Mg at the Ga position (MgGa) in indium gallium zinc oxide (space group No. 160) (ordered model, q = -1, n_def = 1×10²⁰ cm⁻³, T = 300 K, BTE-RTA without phonon-carrier scattering) was studied in HSE06 (partly with r2SCAN force constants) + T-matrix and Boltzmann transport (remark: the same calculation in r2SCAN missed its lab check on dopants that give free carriers; the defect's scattering is probably a little low; the real, disordered material conducts heat much less well), where its phonon MFP Λ at κ_cum/κL = 50% equals 150 nm.